Simulation summary

Crystal; Symmetry; Case; Method; Remark; ²⁹Si isotropic hf coupling (Axx + Ayy + Azz)/3 [MHz]; Axial spin-dipolar term b of the ²⁹Si A-tensor (A∥ = a_iso + 2b) [MHz]
diamond cubic Si; Fd-3m; interstitial Hf, charge +2, spin 1, about C3v symmetry, nucleus: Si with 4 Si at 2.33 to 2.36 Å, 4.85 Å from the atom with the most spin, mean of 3 alike; PBEsol on HSE06 geometries; "the ground state is unsure; the isotropic part lacks core polarization"; -7.57; -0.58
α-quartz SiO2; P3221; interstitial H, charge 0, spin 1/2, about C2 symmetry, nucleus: Si with 4 O at 1.61 to 1.62 Å, 2.47 Å from the atom with the most spin, mean of 2 alike; PBEsol on HSE06 geometries; "this charge is never the stable one; the isotropic part lacks core polarization"; 3.73; -0.66
sinoite (Si2N2O); -; P(Si)-H(i), charge +1, spin 1/2, about C1 symmetry, nucleus: Si with 1 O at 1.61 Å and 3 N at 1.71 to 1.78 Å, 2.88 Å from the atom with the most spin; r2SCAN on HSE06 geometries; "this charge is never the stable one; the isotropic part lacks core polarization"; -1.62; -0.53
beta-Si3N4; -; As(N), charge +1, spin 1/2, on the N site with 3 Si at a mean 1.73 Å, about C3h symmetry, nucleus: Si with 4 N at 1.72 to 1.74 Å, 3.98 Å from the atom with the most spin, mean of 6 alike; PBEsol on HSE06 geometries; "this charge is never the stable one; the isotropic part lacks core polarization"; -0.92; -0.20
4H-SiC; -; Al(Si)-C(i), 4H polytype, charge 0, spin 1/2, on the quasi-cubic site of Si, about Cs symmetry, nucleus: Si with 5 C at 1.84 to 1.98 Å, 1.98 Å from the atom with the most spin; r2SCAN on HSE06 geometries; the isotropic part lacks core polarization; 28.1; 2.01
corundum (Al2O3); -; Si(Al)-H(i), charge -1, spin 1/2, about C3 symmetry, nucleus: Si with 1 H at 1.41 Å and 3 O at 1.80 Å, part of the defect and with the most spin; DD-PBE0 on HSE06 geometries; the isotropic part lacks core polarization; -2194; -54.9
zircon (ZrSiO4); -; N(O), charge 0, spin 1/2, about Cs symmetry, nucleus: Si with 3 O at 1.62 Å and 1 N at 1.71 Å, 1.71 Å from the atom with the most spin; PBEsol on HSE06 geometries; the isotropic part lacks core polarization; 30.4; 0.97